crystal  space group  method  long-wavelength index of refraction  high-frequency relative permittivity  n(589 nm)  long-wavelength Δn  birefringence Δn at 589 nm  Abbe number
C17H20AlNS  P-1  r2SCAN+rVV10 shifted to the HSE06 gap  1.82  3.31  1.90  0.442  0.551  13